Simulation summary

Q: What does r2SCAN + Landauer transport give for Ru-doped Σ5 (310)[001] symmetric tilt grain boundary in fcc Cu (on Cu sites, solute coverage 4.95 atoms/nm²) (remark: this method missed its lab check on pure metals' clean boundaries; what a magnetic solute adds depends strongly on the functional; the functionals differ on the solute's moment; may not be converged)?
A: The excess specific resistance relative to the clean boundary is 0.465 fΩ m², the resistance–area product (RA) is 0.617 fΩ m², the ⟨R⟩, average electron reflection probability is 41.4 % and the ballistic Landauer conductance per unit area is 0.6703 ×10¹⁵ S/m².

Q: What does PBEsol + Landauer transport give for C at the Σ11 (113)[1-10] symmetric tilt grain boundary in bcc Mo (interstitial, 1.01 solute atoms per nm²) (remark: the same calculation in r2SCAN missed its lab check on pure metals' clean boundaries; may not be converged)?
A: The excess specific resistance relative to the clean boundary is -0.026 fΩ m², the resistance–area product (RA) is 0.791 fΩ m², the ⟨R⟩, average electron reflection probability is 49.9 % and the ballistic Landauer conductance per unit area is 0.6311 ×10¹⁵ S/m².

Q: What does PBEsol + Landauer transport give for copper incorporated on aluminum sites at the Σ9 symmetric tilt GB (plane (221), rotation axis [1-10]) in CsCl-type NiAl (boundary loaded with 1.35 solute atoms per nm²) (remark: the same calculation in r2SCAN missed its lab check on pure metals' clean boundaries; a lower structure may exist; may not be converged)?
A: The excess specific resistance relative to the clean boundary is 0 fΩ m², the resistance–area product (RA) is 1.06 fΩ m², the ⟨R⟩, average electron reflection probability is 53.1 % and the ballistic Landauer conductance per unit area is 0.4993 ×10¹⁵ S/m².

Task: estimate the r2SCAN + Landauer transport result for Mn-doped Σ5 (210)[001] symmetric tilt grain boundary in fcc Rh (on Rh sites, solute coverage 1.24 atoms/nm²) (remark: this method missed its lab check on pure metals' clean boundaries; what a magnetic solute adds depends strongly on the functional; may not be converged).
Answer: excess specific resistance relative to the clean boundary 0.051 fΩ m², resistance–area product (RA) 0.360 fΩ m², ⟨R⟩, average electron reflection probability 45.9 % and ballistic Landauer conductance per unit area 1.275 ×10¹⁵ S/m²

Task: estimate the r2SCAN + Landauer transport result for the C-doped asymmetric (10 -6 -4 1)/(8 -6 -2 -9) grain boundary (70°) in hcp Ru (lowest-energy structure located, 3.97 solutes per nm²) (remark: this method missed its lab check on pure metals' clean boundaries; the solute changed the boundary's structure).
Answer: excess specific resistance relative to the clean boundary 0.018 fΩ m², resistance–area product (RA) 0.778 fΩ m², 1 − T̄ for electrons incident from the (10 -6 -4 1) grain (T̄ = mean transmission probability) 52.2 %, 1 − T̄ for electrons incident from the (8 -6 -2 -9) grain (T̄ = mean transmission probability) 58.0 % and ballistic Landauer conductance per unit area 0.7084 ×10¹⁵ S/m²

Q: What does r2SCAN + Landauer transport give for a symmetric Σ5 [001] tilt grain boundary on the (210) plane of CsCl-type RuAl containing Cl in place of Ru (boundary loaded with 2.51 solute atoms per nm²) (remark: this method missed its lab check on pure metals' clean boundaries; the solute changed the boundary's structure; may not be converged)?
A: The excess specific resistance relative to the clean boundary is -0.040 fΩ m², the resistance–area product (RA) is 1.77 fΩ m², the ⟨R⟩, average electron reflection probability is 70.3 % and the ballistic Landauer conductance per unit area is 0.3970 ×10¹⁵ S/m².

Q: What does PBEsol + Landauer transport give for Cl at the Σ3 (112) symmetric tilt boundary with a [1-10] tilt axis in fcc iridium (on Ir sites, solute coverage 1.38 atoms/nm²) (remark: the same calculation in r2SCAN missed its lab check on pure metals' clean boundaries; may not be converged)?
A: The excess specific resistance relative to the clean boundary is 0.051 fΩ m², the resistance–area product (RA) is 0.614 fΩ m², the ⟨R⟩, average electron reflection probability is 55.3 % and the ballistic Landauer conductance per unit area is 0.8999 ×10¹⁵ S/m².